DFT results

r2SCAN+rVV10 shifted to the HSE06 gap run on C₁₇H₁₁BrN₂ [P-1, #2] finished: refractive index at 589 nm for light polarized at 29° to a = 1.66, real part of the refractive index at 589 nm with the electric field 35° off the b axis = 2.37, refractive index (589 nm, 21° from c) = 2.39
DFT-r2SCAN run on La₆CoNiSn₂ [I4/mmm, #139] finished: abs(CQ) for Ni = 44.0 MHz, highest Ni NQR frequency = 22.0 MHz, EFG Vzz (Sn) = 1.23 ×10²¹ V/m², (Vxx − Vyy)/Vzz at the Sn site = 0.00
DFT-r2SCAN run on Hf2NiGe [P21/m] finished: single-crystal elastic constant C46 = 9.0 GPa
DFT-r2SCAN run on Ni5Pt4Cu4 [I4/m] finished: Fermi-level density of states g(EF) in the presence of SOC = 0.91 per eV per atom, cohesive energy including spin-orbit coupling = 4.63 eV/atom
r2SCAN+rVV10 run on ZrSn₂F₈ [C2/m, #12] finished: electron effective mass = 1.30 m0
DFT-r2SCAN run on Zn₂P₄O₁₂·8H₂O [P-1, #2] finished: Pugh's ratio B/G = 2.31, P-wave velocity VP = 4.96 km s⁻¹, transverse wave speed cT = 2.60 km s⁻¹, mean sound velocity vm = 2.91 km s⁻¹, Debye characteristic temperature = 408 K, lower limit of lattice thermal conductivity = 1.3 W/(m·K)
DFT-r2SCAN run on GdLuCu2O2Te2 [P4mm] finished: 4f orbital population per Lu atom (occupied states) = 14, band center ε_4f − E_VBM of occupied Lu states = -5.14 eV, 3d orbital population per Cu atom (occupied states) = 9.8, band center ε_3d − E_VBM of occupied Cu states = -2.55 eV, 2p orbital population per O atom (occupied states) = 4.9, band center ε_2p − E_VBM of occupied O states = -4.79 eV
DFT-r2SCAN run on ZnAt2O6 [P21] finished: shortest At–O bond length = 1.96 Å, shortest Zn–O bond length = 2.02 Å